Computed values

Formula	Method	Remark	Ideal work of separation [J/m2]
P6₃/mmc C(0001)/Pnma Ca₂GeO₄(100) interface	r²SCAN+rVV10	this method failed a lab check: work of separation	0.356